Compound	Case	Method	Remark	C_Q (e²qQ/h) of ¹⁷O [MHz]	ηQ
reduced-density amorphous InGaZnO₄ (ρ = 5.53 g cm⁻³)	O atom (bonded to 1 In, 1 Ga and 1 Zn; 3.83 Å from the defect) at interstitial H (charge -1; as a hydroxyl; nearest metals Ga at 2.6 Å, Ga at 2.7 Å, Zn at 2.8 Å, In at 2.9 Å and In at 3.0 Å)	r2SCAN meta-GGA	such values missed their lab check; a learned potential made the glass; metals trap two of the electrons, and in HSE06 such forms are almost never as stable as charge +1; includes a lasting rearrangement of the glass	4.87	0.32